A lanthanum atom occupying an yttrium site in Y$_{40}$O$_{60}$ glass (at.%) (mean over sites) was studied in HSE06 (remark: this method missed its lab check; a learned potential made the glass; only 2 of 6 sites gave a value), where its vertical level above valence band (charge +1 to 0) equals 2.34 eV and its vertical level below conduction band (charge +1 to 0) equals 2.81 eV.

amorphous Ta80Ti20 oxide was studied in r2SCAN (remark: a learned potential made the glass), where its static dielectric constant equals 18.272.

Within r²SCAN+rVV10, As$_{30}$Te$_{25}$Se$_{45}$ glass (at.%) (remark: a learned potential made the glass; this method failed its lab check; its conductivities tend to be low) is found to have a Allen-Feldman thermal conductivity (600 K) of 0.137 W/(m K).

Within r²SCAN+rVV10, amorphous H40Si30N20O10 at 2.102 g/cm³ (remark: a learned potential made the glass) is found to have a pressure of 3.2 GPa.

(In$_2$O$_3$)$_{0.555}$(Ga$_2$O$_3$)$_{0.264}$(SnO$_2$)$_{0.182}$ glass was studied in r²SCAN+rVV10 (remark: a learned potential made the glass; this method failed its lab check; its conductivities tend to be low), where its Allen-Feldman thermal conductivity at 300 K equals 0.765 W/(m K) and its thermal diffusivity at 300 K equals 0.307 mm²/s.

amorphous B63Si37 oxide was studied in r²SCAN+rVV10 (remark: a learned potential made the glass), where its density equals 2.025 g/cm³, its Young's modulus equals 34.070 GPa, its mean coordination of the cations equals 3.368, its mean bond length equals 1.478 Å and its formation energy equals -2.697 eV/atom.

Within r²SCAN+rVV10, (SiO$_2$)$_{0.701}$(Al$_2$O$_3$)$_{0.299}$ glass (remark: a learned potential made the glass; this method failed its lab check; its conductivities tend to be low) is found to have a Allen-Feldman thermal conductivity (100 K) of 0.453 W/(m K), a Allen-Feldman thermal conductivity (150 K) of 0.658 W/(m K), a Allen-Feldman thermal conductivity (200 K) of 0.807 W/(m K), a Allen-Feldman thermal conductivity (250 K) of 0.916 W/(m K), a Allen-Feldman thermal conductivity (400 K) of 1.11 W/(m K) and a Allen-Feldman thermal conductivity (500 K) of 1.17 W/(m K).

(HfO$_2$)$_{0.947}$(Al$_2$O$_3$)$_{0.053}$ glass was studied in r²SCAN+rVV10 (remark: a learned potential made the glass; this method failed its lab check; its conductivities tend to be low), where its Allen-Feldman thermal conductivity at 300 K equals 0.842 W/(m K) and its thermal diffusivity at 300 K equals 0.331 mm²/s.

Within r²SCAN+rVV10, amorphous C57Si27H16 at 2.452 g/cm³ (remark: a learned potential made the glass; this method failed its lab check; its conductivities tend to be low) is found to have a Allen-Feldman thermal conductivity (600 K) of 1.21 W/(m K).

(SiO$_2$)$_{0.708}$(B$_2$O$_3$)$_{0.124}$(ZnO)$_{0.169}$ glass was studied in r²SCAN+rVV10 (remark: a learned potential made the glass), where its electronic dielectric constant equals 2.30 and its static dielectric constant equals 4.96.

An oxygen vacancy in Nb$_{28.57}$O$_{71.43}$ glass (at.%) was studied in HSE06 (remark: this method failed its lab check; a learned potential made the glass), where its standard deviation over sites of the transition level above valence band (+2/+1) equals 0.15 eV.

Within r²SCAN+rVV10, (ZrO$_2$)$_{0.66}$(HfO$_2$)$_{0.34}$ glass (remark: a learned potential made the glass) is found to have a harmonic heat capacity (500 K) of 0.438 J/(g K) and a harmonic heat capacity (600 K) of 0.452 J/(g K).

Within r²SCAN+rVV10, (SnO$_2$)$_{0.66}$(ZnO)$_{0.27}$(HfO$_2$)$_{0.07}$ glass (remark: a learned potential made the glass; this method failed its lab check; its conductivities tend to be low) is found to have a Allen-Feldman thermal conductivity at 300 K of 0.813 W/(m K) and a thermal diffusivity at 300 K of 0.321 mm²/s.

Within a learned potential, amorphous La62Al22Si16 oxide is found to have a density of 5.117 g/cm³, a number density of 65.261 atoms/nm³ and a mean coordination of the cations of 5.896.

Hf on Sc's site in amorphous Sc2O3 (mean over sites) was studied in HSE06 (remark: this method failed its lab check; a learned potential made the glass), where its transition level above valence band (+1/0) equals 4.95 eV, its transition level below conduction band (+1/0) equals 0.53 eV, its transition level above valence band (0/-1) equals 4.81 eV and its transition level below conduction band (0/-1) equals 0.67 eV.

amorphous Zn57In43 oxide was studied in r²SCAN+rVV10 (remark: a learned potential made the glass), where its harmonic heat capacity (100 K) equals 0.199 J/(g K), its harmonic heat capacity (150 K) equals 0.282 J/(g K), its harmonic heat capacity (200 K) equals 0.344 J/(g K), its harmonic heat capacity (250 K) equals 0.389 J/(g K), its harmonic heat capacity (300 K) equals 0.420 J/(g K) and its harmonic heat capacity (400 K) equals 0.457 J/(g K).

glassy Zr$_{66}$Ni$_{34}$ (at.%) was studied in r2SCAN (remark: a learned potential made the glass; this method failed its lab check), where its total thermal conductivity at 300 K equals 5.13 W/(m K), its electronic thermal conductivity at 300 K equals 4.52 W/(m K) and its vibrational thermal conductivity at 300 K equals 0.61 W/(m K).

Within r²SCAN+rVV10, (Ta$_2$O$_5$)$_{0.471}$(SiO$_2$)$_{0.441}$(TeO$_2$)$_{0.088}$ glass (remark: a learned potential made the glass) is found to have a harmonic heat capacity (100 K) of 0.144 J/(g K), a harmonic heat capacity (150 K) of 0.212 J/(g K), a harmonic heat capacity (200 K) of 0.266 J/(g K), a harmonic heat capacity (250 K) of 0.308 J/(g K), a harmonic heat capacity (300 K) of 0.342 J/(g K) and a harmonic heat capacity (400 K) of 0.388 J/(g K).

Interstitial hydrogen in Hf$_{18.18}$Si$_{18.18}$N$_{18.18}$O$_{45.45}$ glass (at.%) (mean over sites) was studied in HSE06 (remark: this method failed its lab check in oxides; a learned potential made the glass; only 2 of 6 sites gave a value), where its effective correlation energy U (charge 0) equals -1.33 eV.

amorphous H32N31Si30B7 at 2.419 g/cm³ was studied in r²SCAN+rVV10 (remark: a learned potential made the glass; this method failed its lab check; its conductivities tend to be low), where its Allen-Feldman thermal conductivity at 300 K equals 0.901 W/(m K) and its thermal diffusivity at 300 K equals 0.447 mm²/s.

Within a learned potential, Si$_{0.45}$Ta$_{0.38}$Al$_{0.17}$O$_{1.097}$N$_{0.672}$ glass is found to have a density of 4.966 g/cm³, a number density of 73.318 atoms/nm³ and a mean coordination of the cations of 4.477.

Within r²SCAN+rVV10, Sb$_{20}$Te$_{80}$ glass (at.%) (remark: a learned potential made the glass; its conductivities tend to be high) is found to have a Cahill-Pohl minimum thermal conductivity at 300 K of 0.23 W/(m K), a Cahill-Pohl minimum thermal conductivity at high temperature of 0.23 W/(m K), a longitudinal speed of sound of 2.19 km/s and a transverse speed of sound of 1.13 km/s.

Within r²SCAN+rVV10, (Ta$_2$O$_5$)$_{0.51}$(La$_2$O$_3$)$_{0.34}$(Nb$_2$O$_5$)$_{0.15}$ glass (remark: a learned potential made the glass) is found to have a density of 6.916 g/cm³, a Young's modulus of 85.159 GPa, a mean coordination of the cations of 6.339, a mean bond length of 2.191 Å and a formation energy of -3.285 eV/atom.

Within r²SCAN+rVV10, (SnO$_2$)$_{0.76}$(ZnO)$_{0.24}$ glass (remark: a learned potential made the glass) is found to have a Cahill-Pohl minimum thermal conductivity at 300 K of 0.96 W/(m K), a Cahill-Pohl minimum thermal conductivity at high temperature of 1.1 W/(m K), a longitudinal speed of sound of 5.17 km/s and a transverse speed of sound of 2.66 km/s.